1. F6 Ga1 K1 Mg1 (Imma): DFT (r2SCAN) mean atoms-in-molecules (AIM) basin volume for K 24.1 Å3, mean atoms-in-molecules (AIM) basin volume for Mg 4.4 Å3, mean atoms-in-molecules (AIM) basin volume for Ga 6.3 Å3, mean atoms-in-molecules (AIM) basin volume for F 15.4 Å3
2. Am1 Na3 O8 V2 (P2_1/c): DFT (r2SCAN) mean atoms-in-molecules (AIM) basin volume for Na 8.8 Å3, mean atoms-in-molecules (AIM) basin volume for Am 17.9 Å3, mean atoms-in-molecules (AIM) basin volume for V 7.6 Å3, mean atoms-in-molecules (AIM) basin volume for O 17.1 Å3
3. Ce1 P5 (P2_1/m): DFT (r2SCAN) mean atoms-in-molecules (AIM) basin volume for Ce 20.9 Å3, mean atoms-in-molecules (AIM) basin volume for P 21.2 Å3
4. C4H5AgN4S2 (P-1): r²SCAN+rVV10 mean atoms-in-molecules (AIM) basin volume for Ag 20.9 Å3, mean atoms-in-molecules (AIM) basin volume for C 8.9 Å3, mean atoms-in-molecules (AIM) basin volume for N 14.5 Å3, mean atoms-in-molecules (AIM) basin volume for H 5.4 Å3, mean atoms-in-molecules (AIM) basin volume for S 27.0 Å3
5. 6H-perovskite Ba3ErRu2O9: DFT (r2SCAN) mean atoms-in-molecules (AIM) basin volume for Ba 22.6 Å3, mean atoms-in-molecules (AIM) basin volume for Er 11.9 Å3, mean atoms-in-molecules (AIM) basin volume for Ru 9.9 Å3, mean atoms-in-molecules (AIM) basin volume for O 13.0 Å3
6. Au2 Te2 Y7 (Imm2): DFT (r2SCAN) mean atoms-in-molecules (AIM) basin volume for Y 20.6 Å3, mean atoms-in-molecules (AIM) basin volume for Au 41.8 Å3, mean atoms-in-molecules (AIM) basin volume for Te 41.2 Å3
7. F6 Ni1 Rh1 (Fm-3m): r²SCAN+U mean atoms-in-molecules (AIM) basin volume for Ni 8.5 Å3, mean atoms-in-molecules (AIM) basin volume for Rh 10.5 Å3, mean atoms-in-molecules (AIM) basin volume for F 14.7 Å3
8. Al1 La1 Ni2 (R-3m): DFT (r2SCAN) mean atoms-in-molecules (AIM) basin volume for La 23.0 Å3, mean atoms-in-molecules (AIM) basin volume for Ni 20.1 Å3, mean atoms-in-molecules (AIM) basin volume for Al 10.5 Å3
9. F6 Li2 V1 (P4_2/mnm): r²SCAN+U mean atoms-in-molecules (AIM) basin volume for Li 2.9 Å3, mean atoms-in-molecules (AIM) basin volume for V 6.4 Å3, mean atoms-in-molecules (AIM) basin volume for F 13.4 Å3
10. Mn2 Pd1 Pt1 (I4/mmm): DFT (r2SCAN) mean atoms-in-molecules (AIM) basin volume for Mn 10.8 Å3, mean atoms-in-molecules (AIM) basin volume for Pd 16.9 Å3, mean atoms-in-molecules (AIM) basin volume for Pt 20.2 Å3
11. Ca2 Ga7 Mg1 (P-4m2): DFT (r2SCAN) mean atoms-in-molecules (AIM) basin volume for Ca 15.0 Å3, mean atoms-in-molecules (AIM) basin volume for Mg 6.9 Å3, mean atoms-in-molecules (AIM) basin volume for Ga 23.6 Å3
12. Ag2 F8 Ge1 Hg1 (P2/m): DFT (r2SCAN) mean atoms-in-molecules (AIM) basin volume for Ag 20.0 Å3, mean atoms-in-molecules (AIM) basin volume for Hg 22.1 Å3, mean atoms-in-molecules (AIM) basin volume for Ge 5.5 Å3, mean atoms-in-molecules (AIM) basin volume for F 14.5 Å3
13. Sr5(PO4)3(OH) (P63): DFT (r2SCAN) mean atoms-in-molecules (AIM) basin volume for Sr 16.7 Å3, mean atoms-in-molecules (AIM) basin volume for H 3.8 Å3, mean atoms-in-molecules (AIM) basin volume for P 2.8 Å3, mean atoms-in-molecules (AIM) basin volume for O 15.9 Å3
14. Am1 F7 Fr2 (C2/c): DFT (r2SCAN) mean atoms-in-molecules (AIM) basin volume for Fr 37.5 Å3, mean atoms-in-molecules (AIM) basin volume for Am 13.1 Å3, mean atoms-in-molecules (AIM) basin volume for F 14.3 Å3
15. Co1 O9 Ra3 Ta2 (P-3m1): r²SCAN+U mean atoms-in-molecules (AIM) basin volume for Ra 23.7 Å3, mean atoms-in-molecules (AIM) basin volume for Co 9.7 Å3, mean atoms-in-molecules (AIM) basin volume for Ta 9.1 Å3, mean atoms-in-molecules (AIM) basin volume for O 12.8 Å3
16. Co3 Pd5 (P4/mmm): DFT (r2SCAN) mean atoms-in-molecules (AIM) basin volume for Co 10.8 Å3, mean atoms-in-molecules (AIM) basin volume for Pd 15.3 Å3
17. Ge4 Ni1 Sr2 Zn3 (P-4m2): DFT (r2SCAN) mean atoms-in-molecules (AIM) basin volume for Sr 18.5 Å3, mean atoms-in-molecules (AIM) basin volume for Ni 16.4 Å3, mean atoms-in-molecules (AIM) basin volume for Zn 16.5 Å3, mean atoms-in-molecules (AIM) basin volume for Ge 22.9 Å3
18. HfPdGa2 (Pnma): DFT (r2SCAN) mean atoms-in-molecules (AIM) basin volume for Hf 14.8 Å3, mean atoms-in-molecules (AIM) basin volume for Pd 18.8 Å3, mean atoms-in-molecules (AIM) basin volume for Ga 15.9 Å3
19. Al8 Ce1 Co2 (Pbam): DFT (r2SCAN) mean atoms-in-molecules (AIM) basin volume for Ce 21.4 Å3, mean atoms-in-molecules (AIM) basin volume for Co 30.6 Å3, mean atoms-in-molecules (AIM) basin volume for Al 11.7 Å3
20. Ba4Cu11Te8S2 (Pm): DFT (r2SCAN) mean atoms-in-molecules (AIM) basin volume for Ba 26.9 Å3, mean atoms-in-molecules (AIM) basin volume for Cu 13.9 Å3, mean atoms-in-molecules (AIM) basin volume for Te 34.4 Å3, mean atoms-in-molecules (AIM) basin volume for S 28.3 Å3
21. Sr6PdZn (P-31c): DFT (r2SCAN) mean atoms-in-molecules (AIM) basin volume for Sr 37.9 Å3, mean atoms-in-molecules (AIM) basin volume for Pd 63.4 Å3, mean atoms-in-molecules (AIM) basin volume for Zn 74.1 Å3
22. CsAtO3 (R3m): DFT (r2SCAN) mean atoms-in-molecules (AIM) basin volume for Cs 31.7 Å3, mean atoms-in-molecules (AIM) basin volume for At 17.0 Å3, mean atoms-in-molecules (AIM) basin volume for O 16.2 Å3
23. α-Sr2Cu(BO3)2: DFT (r2SCAN) mean atoms-in-molecules (AIM) basin volume for Sr 16.8 Å3, mean atoms-in-molecules (AIM) basin volume for Cu 11.6 Å3, mean atoms-in-molecules (AIM) basin volume for B 1.5 Å3, mean atoms-in-molecules (AIM) basin volume for O 14.6 Å3
24. In1 Pd1 Sb1 (F-43m): DFT (r2SCAN) mean atoms-in-molecules (AIM) basin volume for Pd 20.5 Å3, mean atoms-in-molecules (AIM) basin volume for In 20.4 Å3, mean atoms-in-molecules (AIM) basin volume for Sb 26.9 Å3
25. LaRuAsN (P4/nmm): DFT (r2SCAN) mean atoms-in-molecules (AIM) basin volume for La 20.8 Å3, mean atoms-in-molecules (AIM) basin volume for Ru 17.3 Å3, mean atoms-in-molecules (AIM) basin volume for As 14.7 Å3, mean atoms-in-molecules (AIM) basin volume for N 16.4 Å3
26. Cu1 La1 Pd1 Y1 (F-43m): DFT (r2SCAN) mean atoms-in-molecules (AIM) basin volume for La 22.4 Å3, mean atoms-in-molecules (AIM) basin volume for Y 17.1 Å3, mean atoms-in-molecules (AIM) basin volume for Pd 28.8 Å3, mean atoms-in-molecules (AIM) basin volume for Cu 23.6 Å3
27. LaAu2Ge2 (P4/nmm): DFT (r2SCAN) mean atoms-in-molecules (AIM) basin volume for La 22.5 Å3, mean atoms-in-molecules (AIM) basin volume for Au 23.6 Å3, mean atoms-in-molecules (AIM) basin volume for Ge 17.8 Å3
28. Ca1 Ga1 Pd1 Sr1 (Amm2): DFT (r2SCAN) mean atoms-in-molecules (AIM) basin volume for Sr 22.2 Å3, mean atoms-in-molecules (AIM) basin volume for Ca 17.1 Å3, mean atoms-in-molecules (AIM) basin volume for Pd 37.1 Å3, mean atoms-in-molecules (AIM) basin volume for Ga 34.3 Å3
29. Ca2YHfAs4 (P2/m): DFT (r2SCAN) mean atoms-in-molecules (AIM) basin volume for Ca 14.0 Å3, mean atoms-in-molecules (AIM) basin volume for Y 15.3 Å3, mean atoms-in-molecules (AIM) basin volume for Hf 14.7 Å3, mean atoms-in-molecules (AIM) basin volume for As 33.9 Å3
30. Ni5 Pt1 Zn2 (Cmmm): DFT (r2SCAN) mean atoms-in-molecules (AIM) basin volume for Ni 11.2 Å3, mean atoms-in-molecules (AIM) basin volume for Pt 17.3 Å3, mean atoms-in-molecules (AIM) basin volume for Zn 10.3 Å3
31. Br5 Na2 Tl3 (C2/m): r²SCAN+rVV10 mean atoms-in-molecules (AIM) basin volume for Na 9.9 Å3, mean atoms-in-molecules (AIM) basin volume for Tl 31.8 Å3, mean atoms-in-molecules (AIM) basin volume for Br 39.8 Å3
32. H1 Np1 Si1 (Cmcm): DFT (r2SCAN) mean atoms-in-molecules (AIM) basin volume for Np 20.1 Å3, mean atoms-in-molecules (AIM) basin volume for Si 20.2 Å3, mean atoms-in-molecules (AIM) basin volume for H 6.0 Å3